Computed values

HfTa3C2 [No. 164], (10-11) facet
functional: r²SCAN
vacuum work function: 3.81 eV

Tb2PbTe [R-3m]
functional: HSE06
remark: 4f moments left out
magnetization M: 0.00 Bohr magnetons per atom